| compound | symmetry | system | method | result |
|---|---|---|---|---|
| GaY | Cmcm | - | GGA-PBEsol | min. optical phonon freq. at Γ (imag. as negative) 98.38 cm-1 |
| NiB | Cmcm | - | TM | density of states within about 0.2 eV of the Fermi energy 0.280 states/eV per atom; average Fermi velocity 4.656 10⁵ m/s |
| Zn3MgO2S2 | C2 | - | r²SCAN | volume 15.5 Å³ per atom |
| AlIn3Se6 | Cm | - | DFT-LDA | volume 24.7 Å³ per atom |
| Lu2SbO2 | I4/mmm | - | r²SCAN | E_form -2.91 eV per atom |
| AlAuNb | P-6m2 | - | WC | E_form -0.28 eV per atom |
| Bi5Al2Ga3 | C2 | - | DFT-LDA | E_form 0.01 eV per atom |
| AlBN2 | R3m | ε = +1.5% along [0001], all other strain components zero | GGA-PBEsol | E_strain 3.775 meV per atom; uniaxial tensile stress (negative in compression) 9.921 GPa |
| TiAs2O6F2 | P-3 | - | GW (G0W0@HSE06) | calculated bandgap energy 6.46 eV |
| TiCu4Te4 | I-42m | +1.5% [110] uniaxial strain | r²SCAN | min. optical phonon freq. at Γ (imag. as negative) 63.50 cm-1; ε∞ (isotropic average) 11.79; polarization-averaged long-wavelength refractive index 3.434 |
| Sr3Na3P2Sb | P-62m | - | mBEEF | E_form -0.93 eV per atom |
| Hg2Cd2SSeTe2 | Amm2 | - | GGA-PBEsol | isotropic shear modulus μ (Hill approximation) 13.44 GPa; Young's modulus (Voigt–Reuss–Hill average) 36.83 GPa; highest zone-center phonon frequency of the computed cell 227.1 cm-1; enthalpy of mixing ΔH_mix from the Amm2 end members Hg4SSeTe2 and Cd4SSeTe2 3.998 meV per atom; isotropic Poisson ratio (VRH) 0.370; aggregate compressional wave velocity VP 3.105 km/s |